{"compound": "cubic C", "space_group": "Fd-3m, No. 227", "system": "chlorine interstitial defect (Cl_{i}), at the chemical-potential limit giving the lowest formation energy, Δμ(Cl) = -1.2 eV (elemental reference)", "method": "r2SCAN with HSE06 band edges", "remark": "a lower state may be missing; not checked against measurements", "defect formation energy of the +1 charge state for EF at the valence band edge [eV]": 21.15, "defect formation energy of the 0 charge state for EF at the valence band edge [eV]": 23.04, "defect formation energy of the -1 charge state for EF at the valence band edge [eV]": 26.18, "formation energy with the Fermi level at midgap [eV]": 23.04}
{"compound": "a-Al2O3 slab with 7.2 surface OH per nm²", "system": "reaction O-H* + Mo(NtBu)2(NMe2)2 → O-Mo(NtBu)2(NMe2)* + HNMe2 (Mo(NtBu)2(NMe2)2 = bis(tert-butylimido)bis(dimethylamido)molybdenum) at a full inhibitor layer of bis(dimethylamino)dimethylsilane (bound by SiMe2(NMe2)2 + H* → SiC4H12N* + C2H7N; 1.8 per nm²), less one molecule per cell,, in-plane cell area 1.11 nm², pressure of the gas 10 Pa", "method": "transition-state theory on r2SCAN+rVV10", "remark": "not checked against measurements; crowded by its periodic images; from a constrained structure, not a true saddle; one patch of a glass that a learned potential made; the slab has a lower form; the top may be a constrained point on the way into the layer; with estimated vibrations", "activation energy for reaction out of the adsorbed state from the Arrhenius equation at 250 °C [eV]": 0.69, "log10 of the forward prefactor in s⁻¹ at 250 °C, with the adsorbed state as the initial state": 12.1, "log10(k/s⁻¹) from the adsorbed state at 250 °C": 5.5}
{"compound": "the reaction CH2CHCHCH* → CHCHCHCH* + H* on Si-terminated tetragonal MoSi2(112)", "method": "harmonic transition-state theory on r2SCAN+rVV10//rev-vdW-DF2", "remark": "the same calculation in rev-vdW-DF2 missed its lab check on barriers; the surface itself rearranges", "log₁₀ of the forward rate constant kf (s⁻¹) at 200 °C": -2.0, "log₁₀ of the forward rate constant kf (s⁻¹) at 300 °C": 0.6, "log₁₀ of the forward rate constant kf (s⁻¹) at 400 °C": 2.4, "log10 of the reverse reaction rate per site in s⁻¹ at unit coverages and 300 °C": 2.3}
{"compound": "gas-phase electron-impact dissociative ionization MoF3Cl2 + e⁻ → Cl⁺ + MoF3Cl + 2e⁻", "method": "B2GP-PLYP-D3(BJ)//ωB97X-D3(BJ)", "remark": "not checked against measurements", "thermochemical threshold at 0 K [eV]": 15.39}
{"compound": "atomic H adsorbed on Ge(111), with one Cl on each top Ge atom", "system": "coverage 0.80 per nm²", "method": "ωB97M-V//r2SCAN+rVV10", "remark": "not checked against measurements; distant slab atoms move, so it may depend on the cell's size; at best metastable, as a reacted form is lower in r2SCAN+rVV10", "binding energy to the surface (negative if bound) [eV]": -0.55, "adsorption energy referenced to half a gas-phase H2 molecule [eV]": 1.81}
{"compound": "boron-doped germanium (Fd-3m) with a substitutional dopant concentration of 3.4×10²⁰ cm⁻³ (0.781 at.%)", "system": "periodic charge-neutral doping, pristine r2SCAN lattice constants, SOC not included, using the L-valley conduction band edge", "method": "r2SCAN meta-GGA", "remark": "the same calculation in HSE06 missed its lab check", "doping-induced increase in optical bandgap [eV]": 0.404, "hole effective mass from the plasma frequency [mₑ]": 0.269, "intraband plasma frequency [eV]": 1.32}
{"compound": "monoclinic ZrO2", "space_group": "P21/c", "system": "vacancy of O, charge +2, on the O site with 3 Zr at 2.05 to 2.16 Å", "method": "r2SCAN meta-GGA", "remark": "such values missed their lab check", "initial-state O 1s core-level shift ΔEB with respect to the perfect crystal for the atom at 2.2 Å from the defect centre [eV]": 0.82, "initial-state O 1s core-level shift ΔEB with respect to the perfect crystal for the atom at 2.4 Å from the defect centre [eV]": 0.63, "initial-state O 1s core-level shift ΔEB with respect to the perfect crystal for the atom at 2.5 Å from the defect centre [eV]": 0.55, "initial-state ΔEB(O 1s), defective minus perfect crystal, for a single atom 2.7 Å from the defect centre (lower signed value of 2 site types there) [eV]": 0.36, "O 1s BE(defective) − BE(pristine), initial state only, 2-atom mean for the higher-valued of 2 kinds of site at 2.7 Å from the defect centre [eV]": 0.46, "O 1s BE(defective) − BE(pristine), initial state only, 2-atom mean for the lower-valued of 2 kinds of site at 3.0 Å from the defect centre [eV]": 0.34}
{"compound": "bare C54-TiSi2(001)", "system": "O atom (bonded to H and C, and to Ti of the surface) of intact adsorbed HCOOH, coverage 0.64 per nm²", "method": "PBEsol ΔSCF on r2SCAN+rVV10 geometries", "remark": "not checked against measurements; the thin slab distorts; the surface is metastable, as it has a lower form", "binding-energy shift ΔEb of the O 1s photoemission peak after adding the work function of the surface without adsorbates, taking O attached to H and C in gas-phase HCOOH as zero [eV]": -2.96}
{"compound": "GaN (space group P63mc) with 1.39% Ge occupancy of the Ga sites (6.1×10²⁰ Ge atoms per cm³)", "system": "neutral dopants on a regular lattice, r2SCAN cell of the dopant-free crystal, SOC off", "method": "TASK on r2SCAN geometries", "remark": "the same calculation in HSE06 missed its lab check", "calculated Δ(EC − EV) on doping for the host-like band edges [eV]": -0.047}
{"compound": "NH3* + Cl* → NH2* + HCl* on Si-terminated CoSi2(111)", "method": "harmonic transition-state theory on RPBE//rev-vdW-DF2", "log10 of the reverse reaction rate per site in s⁻¹ at unit coverages and 300 °C": 9.7}
{"compound": "gaseous AlMeCl2(PH3)", "method": "PBE0-D3(BJ)", "molecular dipole [D]": 5.05, "HOMO level [eV]": -8.04, "calculated ΔE_HOMO-LUMO [eV]": 7.24, "E_ZPE [kJ mol⁻¹]": 172.7, "standard absolute molar entropy, 298 K [J/(mol K)]": 408, "calculated harmonic wavenumber of the strongest IR absorption band [1/cm]": 522}
{"compound": "gaseous Cu(py)", "system": "name: (pyridine)copper", "method": "ωB97M-V//ωB97X-D3(BJ)", "remark": "not checked against measurements", "adiabatic ionisation energy [eV]": 5.31}
{"compound": "cyclo[CH(CH2CH3)CH2CH2CH2CH2] adsorbed on Rh(211)", "method": "rev-vdW-DF2", "remark": "this method missed its lab check", "ΔE_ads (negative for stable adsorption) [eV]": -0.97, "formation energy (reference species: CH4(g), H2(g)) [eV]": 3.67}
{"compound": "surface reaction acac(ads) + O(ads) → CH3C(O)CHC(CH2)O(ads) + OH(ads) on Mo(111)", "system": "acac: acetylacetonate", "method": "optB88-vdW//rev-vdW-DF2", "remark": "not checked against measurements", "reaction energy for separately adsorbed reactants and products [eV]": 0.22}
{"compound": "amorphous InGaZnO4 surface with OH at an areal density of 6.9 nm⁻²", "system": "surface Ga atom (bonded to 3 O, and to Cl of the adsorbate; 1.3 Å below the adsorbate-free surface's top heavy atom) beside reacted Si2Cl6 (split into Cl5Si2 (on O) and Cl (on Ga)), adsorption density 0.86 nm⁻²", "method": "r2SCAN ΔSCF on r2SCAN+rVV10 geometries", "remark": "its lab check passed, but had no case like this; one small patch, and a learned potential made the glass; the surface is metastable, as it has a lower form; its calibration, in a metal, may not carry over; other products may be lower", "Ga 2p3/2 XPS peak position on a binding-energy scale zeroed at the adsorbate-free surface's vacuum level and calibrated with one measured line [eV]": 1122.47}
{"compound": "a-TiO2 slab with 4.1 surface OH per nm²", "system": "reaction O-[C3H9Si]* + HfCl4 → O-HfCl3* + [C3H9Si]Cl at a full inhibitor layer of (dimethylamino)trimethylsilane (bound by SiMe3(NMe2) + H* → SiC3H9* + C2H7N; 3.4 per nm²), simulation cell cross-section 1.46 nm²", "method": "rev-vdW-DF2//r2SCAN+rVV10", "remark": "not checked against measurements; includes a rearrangement of the surface; one patch of a glass that a learned potential made", "reaction energy to the adsorbed products, relative to the separated reactants [eV]": -0.98}
{"compound": "Si(100)-(2×1), with one F on each dimer atom", "system": "etch step (*Si)GeF3 + *Si-F → *Si + *Si + GeF4(g) (GeF4 leaving, with a neighbour's F; once the site has reacted with 2 F2; Ge in place of the reacting Si atom), 1.18 nm² cell", "method": "r2SCAN+rVV10", "Ge-F separation at the saddle point (bond formed in the reaction) [Å]": 1.75, "r(Si-F) at the TS, bond broken [Å]": 2.48, "r(Ge-Si) at the TS, bond broken [Å]": 3.02, "minimum possible magnitude of the TS imaginary frequency [1/cm]": 109}
{"compound": "amorphous SiO2 with an areal OH density of 4.1 groups/nm²", "system": "reaction O-H* + O-ZrCl3* → (O)2ZrCl2* + HCl (later ligand exchange; following O-H* + ZrCl4 → O-ZrCl3* + HCl; the grafted Zr is bonded to one O and one OH of the surface), periodic surface cell, 1.45 nm²", "method": "transition-state theory on RPBE//r2SCAN+rVV10", "remark": "r2SCAN+rVV10 missed its lab check on barriers; a higher saddle may lie on the way; one patch of a glass that a learned potential made; the products lie above the transition state; the saddle may be that of another motion", "log10 of the rate constant in s⁻¹ at 100 °C": 9.8, "log10 of the rate constant in s⁻¹ at 200 °C": 10.4, "log10 of the rate constant in s⁻¹ at 300 °C": 10.8, "log10 of the rate constant in s⁻¹ at 400 °C": 11.1}
{"compound": "the reaction Ir(Me-amd)(CO)2* + H* → Ir(CO)2* + HMe-amd* on Ir(111)", "system": "HMe-amd: N,N'-dimethylacetamidine, Me-amd: N,N'-dimethylacetamidinate", "method": "harmonic transition-state theory on RPBE//rev-vdW-DF2", "remark": "DFT didn't follow the whole path", "log10 k_fwd (s⁻¹ per site, unit coverages) at 200 °C": -9.2, "log10 k_fwd (s⁻¹ per site, unit coverages) at 300 °C": -6.0, "log10 k_fwd (s⁻¹ per site, unit coverages) at 400 °C": -3.7, "log10 of the reverse reaction rate per site in s⁻¹ at unit coverages and 300 °C": 1.0}
{"compound": "hydrogenated amorphous silicon, with 10% H (modelled as H12Si108)", "system": "reaction Si-H + H2O → Si-OH + H2 of one molecule with one Si-H bond, at one 1.5 Å bond picked for a low transition state, with the attacked Si bonded to H at 1.50, Si at 2.32, Si at 2.37 and Si at 2.38 Å, and the leaving H to 1 Si, with the molecule beside it, before it reacts", "method": "r2SCAN+rVV10", "remark": "a learned potential made the glass; other bonds change too", "Bader effective charge of the Si being attacked [e]": 0.51, "q_Bader(leaving H) [e]": -0.63, "net Bader charge on the reacting molecule's O [e]": -1.36, "AIM charge on the hydrogen atom being transferred [e]": 0.66}
{"compound": "gas-phase reaction HfCl4 + SiF(OH)(OSiH3)2 → Hf(OSiF(OSiH3)2)Cl3 + HCl", "system": "second reactant: a molecular model of a silanol beside a fluoride; surface modeled: silica", "method": "PW6B95-D3(BJ)//ωB97X-D3(BJ)", "remark": "not checked against measurements; the saddle lies below the separated products; another of the model's groups binds in the highest saddle, which may lie too low", "activation enthalpy at 298 K relative to the separated reactants on the singlet surface [kJ mol⁻¹]": -16.4}
{"compound": "cubic AlIr(111)", "space_group": "Pm-3m, No. 221", "system": "outer planes as cut: Ir/Al/Ir/Al at depths of 0.0/0.9/1.7/2.6 Å", "method": "r2SCAN+rVV10//rev-vdW-DF2", "remark": "not checked against measurements", "γ_surf (at mid-range chemical potentials) [J/m²]": 3.38}
{"compound": "bare Pnma-NiSi(010) (shortest cell edge along b)", "system": "surface Si atom (bonded to 4 Ni and Si, and to O of the adsorbate; 0.1 Å above the adsorbate-free surface's top heavy atom) beside intact adsorbed HCOOH, adsorption density 0.89 nm⁻²", "method": "r2SCAN on r2SCAN+rVV10 geometries", "remark": "the thin slab distorts; the surface is metastable, as it has a lower form", "Q_Bader of Si (ground state) [e]": 1.03, "Bader atomic charge q(Si) in the core-hole final state, hole charge counted [e]": 0.36}
{"compound": "formation of 2 CCC* from open-chain C6* on RuAl(100) with Al termination", "system": "chain-C6: a chain of bare carbon atoms", "method": "harmonic transition-state theory on RPBE//rev-vdW-DF2", "log₁₀ of the forward rate constant kf (s⁻¹) at 200 °C": -11.4, "log₁₀ of the forward rate constant kf (s⁻¹) at 300 °C": -7.4, "log₁₀ of the forward rate constant kf (s⁻¹) at 400 °C": -4.5, "log10 of the reverse reaction rate per site in s⁻¹ at unit coverages and 300 °C": 5.8}